First-principles data

elementary step CH₃NCH₂* + O* → CH₃NCH* + OH* on Mo(321) by rev-vdW-DF2 -> C-H distance in the transition state (breaking bond) 1.39 Å, H-O distance in the transition state (forming bond) 1.26 Å, magnitude of the transition state's imaginary frequency (rigid slab) 1435 cm-1, net Bader charge on the adsorbate in the transition state -1.81 e, zero-point correction to the forward barrier -0.13 eV
elementary step CH₂ICO* + O* → CHICO* + OH* on Ru(0001) by rev-vdW-DF2 (remark: the barrier may be too low, as DFT didn't follow the whole path; a reactant or product has no intact minimum) -> C-H distance in the transition state (breaking bond) 1.60 Å, H-O distance in the transition state (forming bond) 1.10 Å, magnitude of the transition state's imaginary frequency (rigid slab) 467 cm-1, net Bader charge on the adsorbate in the transition state -1.17 e
elementary step CH₂CH(CH₂)O* + O* → CH₂CH(CH)O* + OH* on Rh(211) by rev-vdW-DF2 -> C-H distance in the transition state (breaking bond) 1.48 Å, H-O distance in the transition state (forming bond) 1.20 Å, magnitude of the transition state's imaginary frequency (rigid slab) 1553 cm-1, net Bader charge on the adsorbate in the transition state -1.14 e, zero-point correction to the forward barrier -0.18 eV
reaction Ir(acac)(CO)2* → Ir(CH3C(O)CC(CH3)O)(CO)2* + H* on Ir(111) precovered with 7.4 Si per nm², 1.61 nm² cell, acac: acetylacetonate by rev-vdW-DF2 -> C-H distance in the transition state (breaking bond) 1.65 Å, magnitude of the transition state's imaginary frequency (rigid slab) 1261 cm-1, net Bader charge on the adsorbate in the transition state -1.02 e, zero-point correction to the forward barrier -0.18 eV
decomposition of adsorbed cyclo[CH₂CH₂CH₂CH₂CH₂CH₂] to adsorbed cyclo[CH₂CH₂CH₂CH₂CH₂CH] and adsorbed H on Si-terminated tetragonal MoSi₂(112) by rev-vdW-DF2 -> C-H distance in the transition state (breaking bond) 1.48 Å, magnitude of the transition state's imaginary frequency (rigid slab) 1224 cm-1, net Bader charge on the adsorbate in the transition state -0.38 e, zero-point correction to the forward barrier -0.16 eV
CH₃C(CH)CH₂* → CH₃C(C)CH₂* + H* on the Al-terminated Al₃Ta(110) surface by rev-vdW-DF2 -> C-H distance in the transition state (breaking bond) 1.50 Å, magnitude of the transition state's imaginary frequency (rigid slab) 789 cm-1, net Bader charge on the adsorbate in the transition state -2.32 e, zero-point correction to the forward barrier -0.17 eV
CH₃CH₂CH₂* dissociation to CH₃CHCH₂* + H* at the (111) surface of nickel by rev-vdW-DF2 -> C-H distance in the transition state (breaking bond) 1.46 Å, magnitude of the transition state's imaginary frequency (rigid slab) 847 cm-1, net Bader charge on the adsorbate in the transition state -0.25 e, zero-point correction to the forward barrier -0.11 eV